According to ωB97M-V//ωB97X-D3(BJ), gaseous SnMe2(NHtBu) (name: (tert-butylamido)dimethyltin) (remark: not checked against measurements) has an adiabatic electron affinity of 1.71 eV.

According to ωB97M-V//ωB97X-D3(BJ), gaseous C6H4 (SMILES c1ccccc#1) (remark: not checked against measurements) has an adiabatic electron affinity of 0.72 eV.